Simulation summary

r2SCAN+rVV10 predicts that the reaction BH3(g) + H* → BH2* + H2(g) (exchange with a surface group; the two bonds swap partners) at a surface Si atom on Si(001)-(2×1)-H surface, one P atom located just below the surface reaction site (lateral cell area of 2.36 nm²) has a B–Si distance for the bond formed in the reaction, in the product of 1.94 Å. r2SCAN+rVV10 predicts that the reaction B2H6(g) → BH3* + BH3(g) (dissociative adsorption) at the two atoms of one dimer (bare Si and bare Si) on otherwise Cl-terminated Si(001)-(2×1) (lateral cell area of 2.36 nm²) has a B–Si distance for the bond formed in the reaction, in the product of 2.26 Å.